First-principles data

At the r2SCAN+U level, NiZnP<sub>2</sub>O<sub>7</sub> (P2<sub>1</sub>/c, No. 14) shows a formation energy of -2.19 eV/atom.